DFT results

PBEsol predicts that LiYPdSi (space group F-43m) (remark: without LO-TO splitting) has a highest phonon wavenumber at q = 0 (without LO–TO splitting) of 360 cm^-1.
PBEsol gives CsK2OCl (space group P4/mbm) a G_VRH of 11.18 GPa, an E_VRH of 28.17 GPa, a C11 of 35.22 GPa, a C12 of 12.24 GPa and a C13 of 9.04 GPa.
r2SCAN gives SrTaNO2 (space group I4cm) an isotropic average of the lattice thermal conductivity tensor at room temperature of 8.269 W/(m K), a κ_lat ⊥ c at room temperature of 8.748 W/(m K) and a lattice thermal conductivity (κxx + κyy + κzz)/3 at room temperature with one isotope per element of 8.285 W/(m K).
MACE-MPA-0 (machine-learned potential) gives SrCaPd2Ga2 (space group P-3m1) (in the SrCaAu2Ga2 lattice) (remark: without LO-TO splitting) a highest phonon wavenumber at q = 0 (without LO–TO splitting) of 165 cm^-1.
HSE06 predicts that Sr2Au3Ge (space group R-3m) ((0001) plane strained biaxially by -1.5%) has a cell volume per atom of 22.8 Å³ per atom.
HSE06 gives Sr2H2O2ClBr (space group P3m1) a computed bandgap of 5.75 eV.
PBEsol gives IrCuIn2 (space group Pmmm) a cell volume per atom of 16.5 Å³ per atom.
PET-MAD-S 1.6 (machine-learned potential) predicts that PdIn (space group Pm-3m) (+2% biaxial strain in (111), no Poisson relaxation) has a ΔE vs. the undeformed cell of 11.04 meV atom⁻¹ and a ⟨σ∥⟩ (tension positive) of 4.854 GPa.
PET-MAD-S 1.6 (machine-learned potential) predicts that PoAlGaS4 (space group I-4) has a cell volume per atom of 24.5 Å³ per atom.
MACE-MPA-0 (machine-learned potential) gives K2NbRuO6 (space group Fm-3m) a G_VRH of 82.08 GPa, an E_VRH of 209.7 GPa, a C11 of 308.7 GPa, a C12 of 80.85 GPa, a C44 of 65.76 GPa and a Hill-averaged Poisson ratio of 0.277.
TM gives PbCaS2 (space group R-3m) a cell volume per atom of 24.7 Å³ per atom.
GW (G₀W₀@r²SCAN) predicts that K2AgYI6 (space group R3) has a computed bandgap of 4.49 eV.
SOGGA gives Li3Tl (space group Fm-3m) (remark: without LO-TO splitting) a highest phonon wavenumber at q = 0 (without LO–TO splitting) of 357 cm^-1.
PET-OMAD-S (machine-learned potential) predicts that TiMoGe (space group Pmmn) (remark: without LO-TO splitting) has a highest phonon wavenumber at q = 0 (without LO–TO splitting) of 288 cm^-1.
PBEsol predicts that M'-YTaO4 (space group P2/c) (+2% biaxial strain in the (100) plane, other dimensions held) has a ΔE vs. the undeformed cell of 9.964 meV atom⁻¹ and a ⟨σ∥⟩ (tension positive) of 6.277 GPa.
HSE06 predicts that CaMg2Au3 (space group P4/mmm) has an electronic DOS in a window of about ±0.2 eV centered on the Fermi energy of 0.287 states/eV per atom.